{"formula": "a-Ga2O3", "case": "Ga atom (bonded to 4 O; to 5 O without the defect; 2.28 Å from the defect) at an O vacancy (charge +2; the missing O was bonded to 3 Ga; nearest metals Ga at 2.3 Å, Ga at 2.3 Å, Ga at 2.5 Å, Ga at 3.1 Å and Ga at 3.1 Å)", "xc": "r²SCAN", "remark": "such values missed their lab check; a learned potential made the glass", "quadrupole coupling C_Q of ⁷¹Ga [MHz]": -16.5, "field-gradient asymmetry η": 0.86}
{"formula": "a-GaZnO (Ga:Zn = 5:1)", "case": "Ga atom (with a share of the trapped electrons; neighbours O at 1.86, 1.93 and 1.93 Å; nearest metal Ga at 2.46 Å; 1.7 Å from the defect) at an O vacancy with one H 2.1 Å away (charge -1; as H on metal; the missing O was bonded to 3 Ga; the metals nearest to the vacant site are Ga at 1.5 Å, Ga at 1.7 Å, Ga at 2.5 Å, Ga at 3.5 Å and Zn at 3.5 Å)", "xc": "r²SCAN", "remark": "such values missed their lab check; a learned potential made the glass; metals trap two of the electrons", "quadrupole coupling C_Q of ⁷¹Ga [MHz]": -25.7, "field-gradient asymmetry η": 0.40}
{"formula": "a-InGaO (In:Ga = 1:5)", "case": "Ga atom (bonded to 4 O; 3.61 Å from the defect) at an O vacancy with one H 2.2 Å away (charge -1; as H on metal; the missing O was bonded to 3 Ga; the metals nearest to the vacant site are Ga at 1.5 Å, Ga at 1.6 Å, Ga at 2.2 Å, In at 3.2 Å and Ga at 3.4 Å)", "xc": "r²SCAN", "remark": "such values missed their lab check; a learned potential made the glass; metals trap two of the electrons, and in HSE06 such forms are almost never as stable as charge +1", "quadrupole coupling C_Q of ⁷¹Ga [MHz]": 23.3, "field-gradient asymmetry η": 0.70}
{"formula": "a-InGaO (In:Ga = 1:2)", "case": "Ga atom (bonded to 4 O; 2.70 Å from the defect) at an O vacancy holding one H (charge -1; as H on metal; the missing O was bonded to 3 Ga; nearest metals Ga at 1.9 Å, Ga at 2.1 Å, Ga at 2.4 Å, Ga at 2.7 Å and Ga at 3.4 Å)", "xc": "r²SCAN", "remark": "such values missed their lab check; a learned potential made the glass; it may ionize in a larger cell; metals trap two of the electrons, and in HSE06 such forms are almost never as stable as charge +1", "quadrupole coupling C_Q of ⁷¹Ga [MHz]": -21.9, "field-gradient asymmetry η": 0.57}
{"formula": "a-In–Ga–Zn–O with cation ratio In:Ga:Zn = 1:4:1", "case": "Ga atom (with a share of the trapped electrons; neighbours O at 1.86, 1.91 and 2.05 Å; nearest metal Zn at 2.39 Å; 3.89 Å from the defect) at an O vacancy holding one H (charge -1; as H on metal; the missing O was bonded to 1 In, 1 Ga and 2 Zn; nearest metals Zn at 1.9 Å, Zn at 2.0 Å, Ga at 2.2 Å, In at 2.2 Å and Ga at 3.4 Å)", "xc": "LAK on r²SCAN geometries", "remark": "such values missed their lab check; a learned potential made the glass; metals trap two of the electrons, and in HSE06 such forms are almost never as stable as charge +1; includes a lasting rearrangement of the glass", "quadrupole coupling C_Q of ⁷¹Ga [MHz]": 25.4, "field-gradient asymmetry η": 0.83}
{"formula": "a-GaZnO (Ga:Zn = 1:1)", "case": "Ga atom (bonded to 4 O; 3.96 Å from the defect) at an O vacancy (charge 0; the missing O was bonded to 4 Zn; nearest metals Zn at 1.8 Å, Zn at 1.8 Å, Zn at 1.9 Å, Zn at 3.0 Å and Ga at 3.3 Å)", "xc": "r²SCAN", "remark": "such values missed their lab check; a learned potential made the glass; the sign means little, as η is near 1", "quadrupole coupling C_Q of ⁷¹Ga [MHz]": -18.4, "field-gradient asymmetry η": 0.94}
{"formula": "amorphous Ga-Zn oxide (Ga:Zn = 2:1)", "case": "Ga atom (bonded to 4 O; 3.80 Å from the defect) at interstitial H (charge -1; as H on metal; nearest metals Zn at 1.6 Å, Ga at 1.9 Å, Ga at 2.9 Å, Ga at 2.9 Å and Ga at 3.0 Å)", "xc": "r²SCAN", "remark": "such values missed their lab check; a learned potential made the glass; usually not the lowest form at this charge", "quadrupole coupling C_Q of ⁷¹Ga [MHz]": 17.8, "field-gradient asymmetry η": 0.15}